According to PBEsol ΔSCF on r²SCAN+rVV10 geometries, a C atom (in a molecule with no bond to the surface; bonded to H, 2 C and Mo; one of 12 alike) of intact adsorbed Mo(C6H6)2 on amorphous SiO$_2$ surface at a coverage of 4.1 OH per nm² (at a coverage of 0.69/nm²) (remark: its lab check passed, but had no case like this; one small patch, and a learned potential made the glass; the surface is metastable, as it has a lower form) has a C 1s core-electron binding energy (CEBE) from the adsorbate-free substrate's vacuum level on a scale anchored to one measured line of 290.16 eV.